Calculated properties

According to DFT (r2SCAN), PtK₂S₂ [Immm] has a density of 4.64 g cm⁻³, an E_hull (compound itself excluded from the hull) of -117 meV atom⁻¹ and an E_coh of 3.78 eV atom⁻¹. At the r2SCAN+U level, MnMgGe₂O₆ [C2/c] shows a density of 4.67 g cm⁻³ and an E_hull (compound itself excluded from the hull) of 16 meV atom⁻¹. According to DFT (r2SCAN), SrRbBr₃ [R3c] has a density of 3.40 g cm⁻³, an E_hull (compound itself excluded from the hull) of 23 meV atom⁻¹ and an E_coh of 3.55 eV atom⁻¹. At the DFT (r2SCAN) level, URh₂O₆ [P4₂/mnm] shows a density of 8.43 g cm⁻³, an E_hull (compound itself excluded from the hull) of -44 meV atom⁻¹ and an E_coh of 5.70 eV atom⁻¹. At the r2SCAN+rVV10 level, CrHg₃S₂F₆ [P3̄m1] shows a density of 6.46 g cm⁻³, an E_hull (compound itself excluded from the hull) of 72 meV atom⁻¹ and an E_coh of 3.15 eV atom⁻¹. According to DFT (r2SCAN), SnPb₂IF₅ [Cm] has a density of 6.92 g cm⁻³ and an E_coh of 3.84 eV atom⁻¹. At the r2SCAN+rVV10 level, YLu₃O₆ [C2/m] shows a density of 9.08 g cm⁻³, an E_hull (compound itself excluded from the hull) of 41 meV atom⁻¹ and an E_coh of 7.40 eV atom⁻¹. According to DFT (r2SCAN), Fe₃LuB₂ [P6/mmm] has a density of 9.09 g cm⁻³, an E_hull (compound itself excluded from the hull) of 116 meV atom⁻¹, an E_coh of 5.39 eV atom⁻¹ and an electronic DOS g(EF) of 0.43 per eV per atom. According to DFT (r2SCAN), Os₃EuB₂ [P6/mmm] has a density of 15.25 g cm⁻³, an E_hull (compound itself excluded from the hull) of 101 meV atom⁻¹, an E_coh of 6.70 eV atom⁻¹ and an electronic DOS g(EF) of 0.81 per eV per atom. According to DFT (r2SCAN), Ni2Si3B [R3m] has a density of 5.01 g cm⁻³, an E_coh of 5.06 eV atom⁻¹ and an electronic DOS g(EF) of 0.151 per eV per atom. According to DFT (r2SCAN), Ni₃Mg₂O₅ [C2/m] has a density of 5.52 g cm⁻³ and an E_coh of 5.04 eV atom⁻¹. According to DFT (r2SCAN), Cr₂Mn₂CuO₈ [C2/m] has a density of 5.24 g cm⁻³, an E_hull (compound itself excluded from the hull) of 105 meV atom⁻¹ and an E_coh of 4.96 eV atom⁻¹. At the DFT (r2SCAN) level, BaMg₂P₂O₈ [P3̄] shows a density of 3.13 g cm⁻³, an E_hull (compound itself excluded from the hull) of 14 meV atom⁻¹ and an E_coh of 5.63 eV atom⁻¹. At the DFT (PBE) level, V₂Mn₃Li₂F₁₂ [P312] shows a density of 3.62 g cm⁻³, an E_hull (compound itself excluded from the hull) of 122 meV atom⁻¹ and an E_coh of 4.54 eV atom⁻¹. According to DFT (PBE), HgTi₃N [Pm3̄m] has a density of 8.15 g cm⁻³, an E_hull (compound itself excluded from the hull) of -45 meV atom⁻¹, an E_coh of 5.13 eV atom⁻¹ and an electronic DOS g(EF) of 0.76 per eV per atom. At the r2SCAN+U level, VRuO₅ [Cmc2₁] shows a density of 3.68 g cm⁻³ and an E_hull (compound itself excluded from the hull) of 11 meV atom⁻¹.